DFT results

We ran DFT-r2SCAN on ZrRuCoAl (space group F-43m) and found that its K_0 is 193 GPa.

We ran DFT-HSE06 on CsGeBiI6 (space group #149) and found that its K_0 is 9 GPa.

We ran PET-OMat-S (machine-learned potential) on TaAu3 (space group Pm-3m) and found that its K_0 is 147 GPa.

We ran DFT-r2SCAN on Mn3Fe2Pd (space group #156) (in the unit cell of Mn3Fe2Ni) (remark: doubtful: a control may not isolate what it is meant to, or may not be quite as described) and found that its K_0 is 172 GPa.

We ran DFT-r2SCAN on TlSbF6 (space group R-3m) (started as C2/m) and found that its K_0 is 24 GPa.

When MgZn6S6Se (space group R3m) is calculated with PET-OMat-S+D3(BJ) (machine-learned potential), the K_0 is 71 GPa.

We ran PET-OMat-S (machine-learned potential) on IrAlF6 (space group #148) and found that its K_0 is 41 GPa.

When Na3NO3Se (space group #161) (in the unit cell of Ag3NO3Se) is calculated with DFT-PBEsol, the K_0 is 34 GPa.